PBEsol+DMFT run on TaZr2CrC4 in Cmmm, #65, neutral vacant Cr site, 32-atom cell finished: long-time d-shell moment in the paramagnet (maximum over sites) = 1.947 μ_B, max. instantaneous d moment = 2.576 μ_B
PBEsol+DMFT run on NbHf4N5 in I4/m, #87 finished: long-time d-shell moment in the paramagnet (maximum over sites) = 0.111 μ_B, max. instantaneous d moment = 1.600 μ_B
PBEsol+DMFT run on SnCo7FeTa3 in R3m, #160 finished: long-time d-shell moment in the paramagnet (maximum over sites) = 0.933 μ_B, max. instantaneous d moment = 1.964 μ_B, effective mass enhancement = 1.571
PBEsol+DMFT run on Cu2NiO4 in Fddd, #70 finished: long-time d-shell moment in the paramagnet (maximum over sites) = 2.645 μ_B, max. instantaneous d moment = 2.737 μ_B
PBEsol+DMFT run on 3R beta-CuCNS in R3m, #160, Ni dopant on a Cu site, 1 in 8 finished: long-time d-shell moment in the paramagnet (maximum over sites) = 0.908 μ_B, max. instantaneous d moment = 1.057 μ_B
PBEsol+DMFT run on FeMn3Y2Si4 in P-4m2, #115 finished: long-time d-shell moment in the paramagnet (maximum over sites) = 2.432 μ_B, max. instantaneous d moment = 2.879 μ_B
PBEsol+DMFT run on Ni5Co4Fe4 in I4/m, #87, neutral vacant Ni site (next to 4 Fe and 8 Ni), 26-atom cell finished: long-time d-shell moment in the paramagnet (maximum over sites) = 2.507 μ_B, max. instantaneous d moment = 2.745 μ_B
PBEsol+DMFT run on Pd3Pt12Ru in P4/mmm, #123 finished: long-time d-shell moment in the paramagnet (maximum over sites) = 0.403 μ_B, max. instantaneous d moment = 1.646 μ_B
PBEsol+DMFT run on delafossite CoPdO2, Na dopant on a Co site, 1 in 7 finished: long-time d-shell moment in the paramagnet (maximum over sites) = 0.391 μ_B, max. instantaneous d moment = 1.278 μ_B
PBEsol+DMFT run on ordered MgW0.5Mo0.5O3 in R3, #146, N dopant on an O site (site 2 of 2), 1 in 24 finished: long-time d-shell moment in the paramagnet (maximum over sites) = 2.489 μ_B, max. instantaneous d moment = 2.745 μ_B
PBEsol+DMFT run on Nb2Co3Cu in R-3m finished: long-time d-shell moment in the paramagnet (maximum over sites) = 0.310 μ_B, max. instantaneous d moment = 1.766 μ_B
PBEsol+DMFT run on AgNiCo2 in P4/mmm, #123, Fe dopant on a Ni site, 1 in 8 finished: long-time d-shell moment in the paramagnet (maximum over sites) = 2.464 μ_B, max. instantaneous d moment = 2.694 μ_B
PBEsol+DMFT run on Mo2W2Ta3 in Fmmm, #69 finished: long-time d-shell moment in the paramagnet (maximum over sites) = 0.082 μ_B, max. instantaneous d moment = 1.735 μ_B, effective mass enhancement = 1.023
PBEsol+DMFT run on In2MnZnF6 in Fm-3m finished: long-time d-shell moment in the paramagnet (maximum over sites) = 4.908 μ_B, max. instantaneous d moment = 4.917 μ_B
PBEsol+DMFT run on Ni3Ir3Zr2 in Pmmm, #47, Fe dopant on an Ir site (site 3 of 3), 16.7% Fe finished: long-time d-shell moment in the paramagnet (maximum over sites) = 2.266 μ_B, max. instantaneous d moment = 2.555 μ_B
PBEsol+DMFT run on MnPbTeO6 in P312, (11-20) surface, 7.7 Å film (remark: not the ground state) finished: long-time d-shell moment in the paramagnet (maximum over sites) = 2.945 μ_B, max. instantaneous d moment = 3.132 μ_B
PBEsol+DMFT run on Cu3PtCo in Cm, #8 finished: long-time d-shell moment in the paramagnet (maximum over sites) = 1.298 μ_B, max. instantaneous d moment = 1.788 μ_B, effective mass enhancement = 3.521
PBEsol+DMFT run on MnSrSi in P4/nmm, #129, (100) slab, 7.9 Å film finished: long-time d-shell moment in the paramagnet (maximum over sites) = 2.360 μ_B, max. instantaneous d moment = 2.810 μ_B
PBEsol+DMFT run on Rh2Cr in P63/mmc, #194 finished: long-time d-shell moment in the paramagnet (maximum over sites) = 0.320 μ_B, max. instantaneous d moment = 2.096 μ_B, effective mass enhancement = 1.276
PBEsol+DMFT run on GaCoMo4Se5S3 in Cm, #8 finished: long-time d-shell moment in the paramagnet (maximum over sites) = 1.562 μ_B, max. instantaneous d moment = 1.831 μ_B
PBEsol+DMFT run on Ni3Pd2PtMnFe in Pm, #6 finished: long-time d-shell moment in the paramagnet (maximum over sites) = 3.765 μ_B, max. instantaneous d moment = 3.881 μ_B
PBEsol+DMFT run on Mn2TiSb in Fm-3m, #225 finished: long-time d-shell moment in the paramagnet (maximum over sites) = 1.740 μ_B, max. instantaneous d moment = 2.587 μ_B
PBEsol+DMFT run on ordered W0.5Mo0.5S2 in Cmm2, #35, freestanding sheet, 4 layers finished: long-time d-shell moment in the paramagnet (maximum over sites) = 0.028 μ_B, max. instantaneous d moment = 1.720 μ_B
PBEsol+DMFT run on AgRuO4 in P-1, #2, (010) slab, 4.8 Å film finished: long-time d-shell moment in the paramagnet (maximum over sites) = 0.198 μ_B, max. instantaneous d moment = 1.641 μ_B
PBEsol+DMFT run on Fe13Ge3 in Pm-3m, #221, Ir dopant on a Fe site (site 2 of 4), 1 in 26 finished: long-time d-shell moment in the paramagnet (maximum over sites) = 2.388 μ_B, max. instantaneous d moment = 2.630 μ_B
PBEsol+DMFT run on CoRhMg2Sb2 in Ibam, #72 finished: long-time d-shell moment in the paramagnet (maximum over sites) = 0.632 μ_B, max. instantaneous d moment = 1.440 μ_B, effective mass enhancement = 1.822
PBEsol+DMFT run on orthorhombic CuGeO3 (remark: not the ground state) finished: long-time d-shell moment in the paramagnet (maximum over sites) = 0.861 μ_B, max. instantaneous d moment = 0.940 μ_B
PBEsol+DMFT run on Ba2NiF6, (0001) film, about 9 Å thick (on the ordered crystal's own axes) finished: long-time d-shell moment in the paramagnet (maximum over sites) = 1.924 μ_B, max. instantaneous d moment = 1.943 μ_B
PBEsol+DMFT run on Cr3Nb2Si in R-3m, #166 finished: long-time d-shell moment in the paramagnet (maximum over sites) = 0.117 μ_B, max. instantaneous d moment = 1.944 μ_B
PBEsol+DMFT run on Al2Fe3B2 in Cmmm, #65, (110) slab, 8.5 Å film finished: long-time d-shell moment in the paramagnet (maximum over sites) = 1.524 μ_B, max. instantaneous d moment = 2.183 μ_B, effective mass enhancement = 2.434
PBEsol+DMFT run on BaVS3 in Cmc21, (010) surface, 17.1 Å film finished: long-time d-shell moment in the paramagnet (maximum over sites) = 0.891 μ_B, max. instantaneous d moment = 1.883 μ_B, effective mass enhancement = 1.809
PBEsol+DMFT run on Mn3Ga2Al in Cmmm, (010) surface, 11.4 Å film finished: long-time d-shell moment in the paramagnet (maximum over sites) = 3.479 μ_B, max. instantaneous d moment = 3.631 μ_B